Ca2La3Pt2 (space group #12) was studied in r²SCAN, where its average Ca Bader charge equals 1.19 e, its average La Bader charge equals 0.75 e and its average Pt Bader charge equals -2.32 e. Na2LaYF8 (space group #119) was studied in r2SCAN shifted to the HSE06 gap, where its real part of the refractive index at 589 nm with the electric field perpendicular to c equals 1.47 and its index of refraction for c-polarized light (589 nm) equals 1.48. X1-La2SiO5 was studied in r2SCAN shifted to the HSE06 gap, where its refractive index in the long-wavelength limit equals 1.86, its high-frequency dielectric constant equals 3.46, its refractive index at 589 nm equals 1.89, its zero-frequency electronic birefringence Δn(0) equals 0.045, its birefringence at a wavelength of 589 nm equals 0.047 and its Vd equals 48. Experimentally, it has a refractive index of 1.875 (at 589 nm, greatest principal value). NbFeB4 (space group Pbam) was studied in r²SCAN, where its average Nb Bader charge equals 1.65 e, its average Fe Bader charge equals 0.43 e and its average B Bader charge equals -0.52 e.